DFT results

When the (101) Au₂SiTe₄ surface (space group No. 121) (10.4 Å thick layer) is calculated with DFT (r2SCAN), the vacuum work function is 5.08 eV.
We ran r2SCAN+SOC on the (110) B2 VRu surface (space group No. 221) (12.6 Å thick layer) and found that its vacuum work function is 4.64 eV.
When a thin (100)-oriented layer of Nb₂Se (~14 Å thick) is calculated with DFT (r2SCAN), the vacuum work function is 3.95 eV.
When a thin (101)-oriented layer of Sr₂Sb₂Te (~12 Å thick, indexed on the ordered crystal's axes, outermost Sb replaced by As) is calculated with DFT (LDA), the vacuum work function is 2.39 eV.
We ran DFT (r2SCAN) on the (101̄0) Sc₃Pd₂Cu surface (space group No. 164) (4.0 Å thick layer) and found that its vacuum work function is 3.13 eV.
As measured, Mo (Im-3m) has a work function of 4.4 eV (single crystal, (001) face). We ran MS0 on the (001) surface of Mo (space group Pm-3n) (5.6 Å film) and found that its vacuum work function is 4.08 eV.
We ran HSE12s on the (010) surface of Zr2Ru3PdSi3 (space group Amm2) (10.9 Å film) and found that its vacuum work function is 3.73 eV.
We ran r2SCAN+SOC on the (100) Ba₂SnBi₂ surface (space group No. 127) (21.0 Å thick layer) and found that its vacuum work function is 2.83 eV.
When the (101̄0) tantalum hemicarbide surface (space group No. 162) (7.8 Å thick layer) is calculated with r2SCAN+SOC, the vacuum work function is 3.52 eV.
We ran DFT (r2SCAN) on a (001) film of Au2Al (about 11 Å thick) and found that its vacuum work function is 4.54 eV.
We ran DFT (PBEsol) on the (101̄0) La₂Ir surface (space group No. 164) (3.6 Å thick layer) and found that its vacuum work function is 2.90 eV.
We ran WC on the (100) YNiCu surface (space group No. 51) (10.0 Å thick layer) and found that its vacuum work function is 3.29 eV.